harmonic transition-state theory on rev-vdW-DF2 predicts that Al(C₂H₅)₃Cl* + RuCl₃* → Al(C₂H₅)₂Cl* + Ru(C₂H₅)Cl₃* on RuAl(110) (Al/Ru termination) (remark: this method missed its lab check on barriers; a bond is so stretched that an adsorbate may be little more than its pieces; the barrier may be far too high, as the path may not begin at the reactant's lowest pose; no saddle, as the path falls straight to the products) has a log10 of the forward rate coefficient in s⁻¹ per surface site at 200 °C, for unit coverages of the reactants of 8.2, a log10 of the forward rate coefficient in s⁻¹ per surface site at 300 °C, for unit coverages of the reactants of 8.8 and a log10 of the forward rate coefficient in s⁻¹ per surface site at 400 °C, for unit coverages of the reactants of 9.3.
r2SCAN predicts that an additional silicon atom in the amorphous Mo₂C matrix (largest interstitial voids as initial sites, relaxed, arithmetic mean over sites) (remark: not checked against measurements; a learned potential made the glass) has a solution energy relative to bulk Si of 0.51 eV.
r2SCAN gives a Ga dangling bond with N_3 back-bonding and an added F, near the Si₃N₄/GaN interface on the polar faces (in the GaN, 0.6 Å away from interface 1 with Si₃N₄, gallium face (0001)) (remark: one site in one model; the site was built around H, so may be tight; a lower structure may be missing; not checked against measurements) a fluorine binding energy (positive when bound, relative to the free atom) for a charge-conserving reaction at q = 0 of 5.80 eV, a F BE w.r.t. isolated atom (Fermi level at GaN VB maximum, positive = bound) of 3.92 eV, a fluorine binding energy referenced to the isolated atom (Fermi energy at the center of the GaN bandgap, positive if favorable) of 5.10 eV and a F binding energy Eb (free-atom reference, positive if bound, EF at the GaN CBM) of 5.80 eV.
r2SCAN predicts that Ag on Zn's site in zinc-blende ZnS (space group F-43m) (net spin 1 μB at charge 0 and 0 μB at charge -1) (remark: such values missed their lab check) has a structural relaxation energy of the q = 0 state from the atomic positions of the q = -1 state of 0.15 eV, a Huang–Rhys factor in charge state 0, starting from the geometry of charge state -1 of 6.4, a ħω_eff, charge state q = 0, along the 0/-1 configuration coordinate of 15 meV, a structural relaxation energy of the q = -1 state from the atomic positions of the q = 0 state of 0.18 eV, a Huang–Rhys factor in charge state -1, starting from the geometry of charge state 0 of 7.3 and a ħω_eff, charge state q = -1, along the 0/-1 configuration coordinate of 17 meV.
HSE06 gives the C_N-Hᵢ associate in c-BN (charge -1, spin 1/2, about Cs symmetry, nucleus: N with 1 H at 1.04 Å and 3 B at 1.53 Å, 2.38 Å from the atom with the most spin) (remark: this charge is never the stable one; the sign means little, as η is near 1) an e²Qq/h (¹⁴N) of 0.38 MHz and an asymmetry parameter η of 0.94.
r2SCAN predicts that an O atom (bonded to 3 In; 3.49 Å from the defect) at interstitial H (charge -1; as H on metal; nearest metals In at 1.9 Å, In at 1.9 Å, In at 2.3 Å, In at 3.0 Å and Zn at 3.6 Å) in In-Zn-O in the amorphous phase (In:Zn at. ratio 5:1) (remark: not checked against measurements; a learned potential made the glass; usually not the lowest form at this charge; without the cell's charged background, about 0.2 eV higher per unit of positive charge; with the core hole its sign may differ) has an initial-state O 1s core-level binding energy shift relative to the O average in the defect-free film of -0.17 eV and a defect-induced initial-state shift in the O 1s binding energy of the same atom of 0.07 eV.
LAK on r2SCAN geometries gives an O atom (bonded to 2 Ga and 1 Zn; 3.11 Å from the defect) at an O vacancy with one H 3.7 Å away (charge -1; as H on metal; the missing O was bonded to 2 Ga and 1 Zn; the metals nearest to the vacant site are Zn at 1.4 Å, In at 1.9 Å, Zn at 2.3 Å, Ga at 3.0 Å and Zn at 3.3 Å) in a-InGaZnO (In:Ga:Zn = 1:1:2) (remark: such values missed their lab check; a learned potential made the glass; metals trap two of the electrons, and in HSE06 such forms are almost never as stable as charge +1) a ¹⁷O quadrupole coupling C_Q (eQV_zz/h) of 5.28 MHz.
HSE06 predicts that Sc on Al's site next to Y on Al's site in wurtzite AlN (space group P63mc) (charge -1, spin 1/2, about C1 symmetry, nucleus: Sc with 4 N at 2.04 to 2.11 Å, part of the defect and with the most spin) (remark: transition-metal guests' couplings missed their lab check; the orbital term is left out, and may be large) has a ⁴⁵Sc hyperfine tensor eigenvalue closest to zero of 19.7 MHz, a principal ⁴⁵Sc hyperfine coupling constant (second largest in magnitude) of 30.3 MHz, a largest-magnitude principal value of the ⁴⁵Sc hyperfine tensor of 126 MHz and a core-polarisation contribution to A_iso(⁴⁵Sc) of -41.1 MHz.